First-principles data

1. SrMg2(AsO4)2 (No. 148): r2SCAN net magnetic moment 0.0 μB per atom
2. La3Al2Sn2 (No. 71): r2SCAN+rVV10 net magnetic moment 0.0 μB per atom
3. AuIrTe4 (No. 10): r2SCAN+rVV10 net magnetic moment 0.0 μB per atom
4. Ho2MgTiO6 (No. 14): r2SCAN (remark: 4f moments left out) net magnetic moment 0.0 μB per atom
5. TiBi2H (No. 160): optB86b-vdW net magnetic moment 0.0 μB per atom
6. chalcopyrite CuInS2: r2SCAN+rVV10 net magnetic moment 0.0 μB per atom
7. AgGaSnSe4 (No. 82): r2SCAN net magnetic moment 0.0 μB per atom
8. CsCl-type MnHg (Pm-3m): r2SCAN net magnetic moment 0.0 μB per atom
9. LuInO3 (No. 148): r2SCAN net magnetic moment 0.0 μB per atom
10. BaIrO4 (No. 2): r2SCAN (remark: the magnetic order is undecided) net magnetic moment 0.0 μB per atom
11. NaCoAs (No. 129): r2SCAN+rVV10 (remark: the magnetic order is undecided) net magnetic moment 0.0 μB per atom
12. Ho5S7 (C2/m): PBEsol (remark: 4f moments left out) net magnetic moment 0.0 μB per atom